Ge(111):H (1 H per top Ge), etch step (*Ge)GeH2F + H2O(g) → *GeH + GeH2F(OH)(g) (H2O breaking the last Ge-Ge back bond), A_cell = 1.25 nm² by r²SCAN+rVV10 → difference in outward supercell dipole between the transition state and the starting surface (TS minus surface) 0.36 e Å, Hirshfeld atomic charge q(O) of the reacting atom at the TS -0.16 e, Hirshfeld atomic charge q(H) of the reacting atom at the TS 0.07 e, post-reaction outward dipole of the simulation cell minus that of the pre-reaction surface (any gas-phase product excluded) 0.09 e Å
amorphous ternary oxide containing indium and zinc in a mole ratio of 1 to 3, Zn atom (with a share of the trapped electrons; neighbours O at 1.91, 2.03 and 2.17 Å; nearest metal Zn at 2.55 Å; 1.9 Å from the defect) at an O vacancy holding one H (charge -1; as H on metal; the missing O was bonded to 1 In and 3 Zn; nearest metals Zn at 1.9 Å, Zn at 2.1 Å, Zn at 2.1 Å, In at 2.2 Å and Zn at 3.1 Å) by r²SCAN (remark: such values missed their lab check; a learned potential made the glass; it may ionize in a larger cell; metals trap two of the electrons, and in HSE06 such forms are almost never as stable as charge +1) → ⁶⁷Zn NMR quadrupolar coupling parameter C_Q -23.8 MHz, electric field gradient asymmetry parameter 0.77
amorphous ternary oxide containing indium and gallium in a mole ratio of 1 to 5, 19 O atoms (those within 4 Å of the defect) at an O vacancy with one H 2.9 Å away (charge -1; as H on metal; the missing O was bonded to 4 Ga; the metals nearest to the vacant site are Ga at 1.4 Å, Ga at 1.5 Å, Ga at 2.4 Å, Ga at 3.5 Å and Ga at 3.8 Å) by r²SCAN (remark: not checked against measurements; a learned potential made the glass; metals trap two of the electrons, and in HSE06 such forms are almost never as stable as charge +1; without the cell's charged background, about 0.2 eV higher per unit of positive charge) → initial-state ⟨E_B(defect) − E_B(no defect)⟩ for the O 1s level of the same atoms -0.20 eV
zinc-blende boron nitride, Mg_{B}–C_{N}, charge -1, spin 1/2, about C3v symmetry, nucleus: B with 1 C at 1.54 Å and 3 N at 1.57 to 1.58 Å, 1.54 Å from the atom with the most spin, mean of 3 alike by DD-PBE0 on HSE06 geometries → isotropic component of the boron-11 hyperfine interaction -22.6 MHz, ¹¹B anisotropic hyperfine constant b (A∥ = a + 2b) 2.94 MHz, ¹¹B quadrupolar coupling constant C_Q -1.42 MHz, Voronoi spin population of the atom 0.002 electrons